Calculated properties

* Ba6S5 (space group #12): r2SCAN mean distance from Ba to its 5 nearest neighbours 3.206 Å